Formula; Symmetry; System; Theory; Remark; Result
reaction TiI* → Ti* + I* on Si-terminated C54-TiSi2(111) precovered with 8.8 Si per nm²; -; periodic surface cell of 1.36 square nanometres; optB88-vdW//rev-vdW-DF2; "the same calculation in rev-vdW-DF2 missed its lab check on clean surfaces' barriers; no saddle was found on the path"; "forward barrier on the proposed reaction coordinate, measured from the adsorbed reactant 0.92 eV; highest energy on the proposed pathway, referenced to products adsorbed on separate slabs 0.12 eV; change in peak energy of the proposed reaction pathway from the clean surface, both referenced to the gas phase 0.00 eV"
TiAl3; I4/mmm, no. 139; vacancy-mediated zirconium diffusion, substituting for Al, as a complex with a vacant Al site; RPBE on r²SCAN geometries; "not checked against measurements; an upper bound; activation energies built on it missed their lab check"; "in-plane migration barrier, (001) plane 1.62 eV; upper bound on the 3D migration barrier 2.28 eV; maximum saddle-point energy of the dopant-moving jumps, with the lowest dopant–vacancy pair as zero 1.13 eV"